{"compound": "Li₄SrSb₂(10-11) surface", "space_group": "R-3m", "method": "r2SCAN+rVV10", "surface energy [J/m2]": 0.6}